First-principles data

r²SCAN+rVV10 run on orthorhombic CdCoS2 in No. 33 finished: elastic shear modulus = 23 GPa, Young's modulus (Y) = 62 GPa
DFT-r2SCAN run on hexagonal WMoNi2P4 in No. 187 finished: D_calc = 8.07 g/cm3, energy above the convex hull of competing phases = 0 meV atom⁻¹, cohesive energy = 5.12 eV per atom, density of states at the Fermi level = 0.25 per eV per atom
DFT-r2SCAN run on cubic V2O3 (vanadium sesquioxide) in No. 206 finished: area-weighted mean surface energy from the Wulff construction = 1.04 J m-2, flatness of the equilibrium crystal habit = 1, elongation of the equilibrium crystal habit = 1, 5 nm particle formation energy = -2.535 eV per atom
DFT-HSE06 run on rhombohedral RaBa23Bi15O61(NO3) in No. 160 finished: theoretical direct gap E_g^dir = 1.57 eV